CaCuAs(11-20) surface [P-6m2, #187], film thickness 8.1 Å by r²SCAN+rVV10 (remark: doubtful: it includes the strain energy of another functional's geometry) -> surface energy σ 1.21 J/m2
CrMo2CN2(11-20) surface [P-6m2, #187], film thickness 8.5 Å by GGA-PBEsol -> surface energy σ 2.88 J/m2
LiBa2CuP2(11-20) surface [P-6m2, #187], film thickness 4.3 Å by SevenNet-l3i5 (machine-learned potential) -> surface energy σ 0.49 J/m2
Sr3Al2Ge4(1 1 0) surface [C2/m, #12], film thickness 7.9 Å by optB88-vdW (remark: doubtful: it includes the strain energy of another functional's geometry) -> surface energy σ 0.84 J/m2
SrMgGa4 [P-6m2], (11-20) surface, 11.0 Å film by vdW-DF3-opt2 (remark: doubtful: it includes the strain energy of another functional's geometry) -> surface energy σ 0.79 J/m2
Co3Cu4(11-20) surface [R3m, #160], film thickness 6.2 Å by r²SCAN+rVV10 (remark: doubtful: it includes the strain energy of another functional's geometry) -> surface energy σ 2.42 J/m2
InCuGa2O4 [P-6m2], (11-20) surface, 7.5 Å film by SevenNet-0 (machine-learned potential) -> surface energy σ 0.68 J/m2
FeCoPt(1 0 0) surface [Imm2, #44], film thickness 6.6 Å by SevenNet-0 (machine-learned potential) -> surface energy σ 2.04 J/m2
MnFe(11-20) surface [P-6m2, #187], film thickness 7.3 Å by N12 (remark: doubtful: it includes the strain energy of another functional's geometry) -> surface energy σ 3.36 J/m2
CaPt3P [I4mm], (100) surface, 8.0 Å film by HSEsol+SOC (remark: doubtful: it includes the strain energy of another functional's geometry) -> surface energy σ 1.34 J/m2
metallic silver(3 1 1) surface, film thickness 12.2 Å by EAM (force field) -> surface energy σ 0.76 J/m2; vs expt.: Ag (Fm-3m): mean surface energy 1.14 J/m² (crystal-vapour)
LiNd2O3H(0 1 0) surface [Immm, #71], film thickness 3.6 Å by PBEsol+SOC -> surface energy σ 0.88 J/m2
bismuth oxyselenide(1 0 0) surface [C2/c, #15], film thickness 4.1 Å by SevenNet-l3i5+D3(BJ) (machine-learned potential) -> surface energy σ 0.46 J/m2
Sr2In2Al(0 0 1) surface [C2/m, #12], film thickness 10.5 Å by HSE12 (remark: doubtful: it includes the strain energy of another functional's geometry) -> surface energy σ 0.64 J/m2
In2GaP2Sb(0 1 0) surface [Imm2, #44], film thickness 18.8 Å by vdW-DF-C09 (remark: doubtful: it includes the strain energy of another functional's geometry) -> surface energy σ 0.83 J/m2
Ca2Pd6Sb(0 0 1) surface [C2/m, #12], film thickness 12.1 Å by HSE (remark: doubtful: it includes the strain energy of another functional's geometry) -> surface energy σ 0.91 J/m2